Within GW (G0W0@PBE), TiSSe (I212121) (uniaxially strained by -1% along [010]) is found to have a computed bandgap energy of 2.2 eV.
Within HSE, ordered Mg0.75Zn0.25O (R-3m) is found to have a computed bandgap energy of 5.1 eV.
Within LDA, FeCu4S5 (I-4) is found to have a computed bandgap energy of 0.0 eV.
AgMnTiS4 (Imma) (ε_biax = +1.5% in the (001) plane) was studied in GGA-PBEsol, where its computed bandgap energy equals 0.0 eV.
Within HSE06+D3(BJ), ordered Zr0.5Ti0.5Se2 (P2/m) (remark: doubtful: the gap is so narrow that the bands may be crossed or inverted) is found to have a computed bandgap energy of 0.1 eV.
Au3Cu4Si (P4/mmm) (under 6 GPa pressure) was studied in TM, where its computed bandgap energy equals 0.0 eV.
SrMnSeO6 (P312) (on the lattice of SrMnSO6) was studied in HSE, where its computed bandgap energy equals 3.5 eV.
Within DD-RSH-CAM, Hg2SiSe4 (I-42m) is found to have a computed bandgap energy of 1.7 eV.
Nb2Pd (P4/nmm) was studied in optPBE-vdW, where its computed bandgap energy equals 0.0 eV.
Mo2IrCu2Pt3 (Pmm2) was studied in vdW-DF-C09, where its computed bandgap energy equals 0.0 eV.
Within HSE, MoOs3 (Pmmn) (ε_biax = +1.5% in the (100) plane) is found to have a computed bandgap energy of 0.0 eV.
Zr3As4 (I-43d) (-2.4% uniaxial strain along [001], other dimensions held) was studied in HSE, where its computed bandgap energy equals 0.0 eV.
Ca3Ag3AsP2 (P-6) was studied in WC, where its computed bandgap energy equals 0.0 eV.
Within MS2, HfTa3N4 (C2/m) (in the HfMo3N4 lattice) is found to have a computed bandgap energy of 0.0 eV.
Within r²SCAN, LaAu2Si2 (P4/nmm) (in the UAu2Si2 lattice) is found to have a computed bandgap energy of 0.0 eV.
Sc4SnSe3 (Cmmm) (ε_biax = -2.25% in the (010) plane) was studied in HSE, where its computed bandgap energy equals 0.0 eV.
Within SCAN0, V4Fe2NiPtSn4 (I-4) is found to have a computed bandgap energy of 1.7 eV.
Within GGA-PBEsol, V5Ta3 (P4/mmm) is found to have a computed bandgap energy of 0.0 eV.
Within HISS, C10H18Br2N4S2Sn (P-1) (+1.2% uniaxial strain along [010]) (remark: doubtful: the cells may differ in a second way, such as a distortion that only some of them made, so their differences needn't come from the stated change) is found to have a computed bandgap energy of 5.0 eV.
Within v2-sregTM, La2Ir3GaSi4 (P-4m2) (under 3 GPa pressure) is found to have a computed bandgap energy of 0.0 eV.
Within r2SCAN+rVV10, ScOI (C2/m) (ε_biax = -1% in the (100) plane) is found to have a computed bandgap energy of 2.3 eV.
Within HSE, ordered TiSi0.5Ge0.5O4 (Pmma) (in the Sn2SiGeO8 lattice) is found to have a computed bandgap energy of 2.6 eV.
thoreaulite (Ta2SnO6) (ε_biax = -3% in the (010) plane) was studied in HSE, where its computed bandgap energy equals 2.9 eV.
Within LAK, Ba2RuZnO6 (Fm-3m) (remark: not the ground state) is found to have a computed bandgap energy of 0.0 eV.